{"compound": "amorphous InGaZnO4 of low density (4.75 g/cm³)", "system": "O atom (bonded to 2 In, 1 Ga and 1 Zn at 1.89 to 2.19 Å), defect-free, quenched sample 3", "method": "r2SCAN with semicore states", "remark": "such values missed their lab check; a learned potential made the glass", "C_Q (e²qQ/h) of ¹⁷O [MHz]": -2.97}